First-principles data

| Crystal | Case | Functional | Remark | Bader effective charge of carbon in the ground state [e] | Final-state Bader charge of C, including the core-hole charge [e] | Bader electron gain ΔN of the adsorbate in response to core ionization (overestimates the transferred charge) |
|---|---|---|---|---|---|---|
| Si0.5Ge0.5(100), with OH on each dimer's Si and H on its Ge, on alternate sides of the row | C atom (in CH3; bonded to 3 H, and to Si of the surface) of reacted AlMe3 (split into C2H7AlO (with OH from the slab, with no bond to the surface) and CH3 (on Si)), coverage 0.82 per nm² | r2SCAN on r2SCAN+rVV10 geometries | one random arrangement of the alloy; other products may be lower | -0.68 | -1.40 | 0.27 |